cubic BN (F-43m) with Zn on 1.56% of the B sites (1.3×10²¹ cm⁻³), periodic array of neutral dopants, at the undoped r2SCAN lattice, no spin-orbit coupling / TASK on r²SCAN geometries (remark: not checked against measurements; its carriers are neither clearly free nor bound; the valence band edge is ill-defined) / calculated average majority-spin in-gap impurity band energy relative to the VBM 0.10 eV / calculated lower edge of the spin-up (majority) impurity band in the bandgap relative to E_V -0.01 eV / calculated top of the spin-up (majority) in-gap impurity band, referenced to the valence band top 0.24 eV / majority-spin in-gap impurity band (IB) filling factor 99 % / Zn-projected weight of the in-gap impurity band (majority spin) 14 % / contribution of the atoms neighboring Zn to the majority-spin in-gap impurity band 30 %